wurtzite AlN [P63mc], Ca on Al's site next to Si on Al's site, charge +1, spin 1/2, about C1 symmetry, nucleus: Ca with 5 N at 2.17 to 2.88 Å, part of the defect, 2.22 Å from the atom with the most spin
functional: HSE06
remark: the isotropic part lacks core polarization
⁴³Ca hyperfine tensor eigenvalue of smallest absolute value: -9.39 MHz
Ca-43 hyperfine principal value with the intermediate modulus: -9.57 MHz
Ca-43 hyperfine principal value with the largest modulus: -33.9 MHz